DFT-PBEsol predicts that Co incorporated on the Pd sublattice (next to 3 Ag, 6 Pd and 5 Sc) in Sc3Pd4Ag in R-3m, rhombohedral (substituted fraction x = 1/16) has an electronic density of states near the Fermi level (within about 0.4 eV) of 0.615 states/eV per atom.

DFT (r2SCAN) predicts that the (001) facet of scheelite gadolinium vanadate (11.3 Å thick) has a net magnetization of 1.17 μ_B/atom.

DFT-PBEsol predicts that a neutral Ga-on-P antisite (next to 4 Ga) in InGa2P3 in Pmn21 (24-atom cell) (remark: doubtful: the moment doesn't fit the electron count, so bands are partly filled on this k-mesh) has a total spin magnetic moment of the cell of 0.778 μ_B and a maximum atom-resolved spin moment of 0.111 μ_B.

DFT (r2SCAN) gives a neutral Al monovacancy in Ti2CuAl3 in P63/mmc, hexagonal (36-atom cell, μi = μi(pure element)) a defect formation enthalpy ΔHf of 2.38 eV.